With r2SCAN, we obtain for Co₂HfGe₂ [I4/mmm, no. 139] a volume of 14.2 Å³ per atom.
Calculations on YScCu2O2Te2 [P4mm] with SevenNet-0+D3(BJ) (machine-learned potential) yield an elastic constant C44 of 21.26 GPa, a Poisson's ratio (Hill average) of 0.345, a longitudinal speed of sound in a polycrystal of 4.254 km/s, a transverse speed of sound in a polycrystal of 2.069 km/s and an elastic Debye temperature of 267.5 K.
With LDA, we obtain for HfSnSe₂Te₂ [P3̄m1, no. 164] (remark: doubtful: it includes the strain energy of another functional's geometry) an energy of formation of -0.56 eV per atom.
With MS-PBEl, we obtain for Hf₂MoIn [Cmmm, no. 65] a density of states within about 0.4 eV of the Fermi level of 0.555 states/eV per atom.
With LDA, we obtain for Ta₂WTi [Fm3̄m, no. 225] (remark: doubtful) a mean Fermi velocity of 4.928 10⁵ m/s.
With LDA, we obtain for TaPdNi₂Ge₂ [P4mm, no. 99] a net moment of 0.00 μB per atom.
With PBEsol, we obtain for InGaAl2P4 [P-4m2] a calculated smallest direct gap of 1.550 eV.
With rMGGAC, we obtain for GaAl3As3Sb [P3m1] (+2.4% biaxial strain in the (0001) plane) (remark: doubtful: the run may have ended in a false, metastable or unconverged electronic or spin state) a calculated smallest direct gap of 1.199 eV.
Calculations on LiZnSH [R3̄m, no. 166] with PET-MAD-S 1.6 (machine-learned potential) yield a shear modulus (Hill average) of 23.89 GPa, a Young's modulus (Hill average) of 60.34 GPa, an elastic constant C11 of 93.40 GPa, an elastic constant C12 of 36.75 GPa, an elastic constant C13 of 25.59 GPa and an elastic constant C33 of 46.76 GPa.
Calculations on YNiZn₄ [R3m, no. 160] (same cell size and shape as YPdZn₄) with r2SCAN yield a mean distance to the nearest neighbour of 2.722 Å and a mean distance from the Ni site to its 6 nearest neighbours of 2.623 Å.
With HSE06, we obtain for Nb₂Mo₃N₅ [P6̄m2, no. 187] a density of states within about 0.2 eV of the Fermi level of 0.318 states/eV per atom.
Calculations on PbCrF6 [R-3] with SevenNet-0 (machine-learned potential) (remark: doubtful: it relaxed to a cell whose proportions differ from the given one's by over 8%) yield a volume of 18.0 Å³ per atom.